r2SCAN gives Ni migration by the interstitial mechanism in HfO2 in Pca21 (path: the lowest for long-range travel along one line, charge 0) (remark: not checked against measurements) a lowest principal value of the elastic dipole difference, saddle point minus orientation-averaged ground state (positive = expansive) of -0.8 eV, a ΔP2 (ΔP1 ≤ ΔP2 ≤ ΔP3), principal values of the saddle-point elastic dipole minus the orientation-averaged ground-state dipole, positive = expansive of 3.1 eV and a largest eigenvalue of ΔPij = Pij(saddle) − ⟨Pij(ground state)⟩ averaged over orientations (positive for lattice expansion) of 14.9 eV.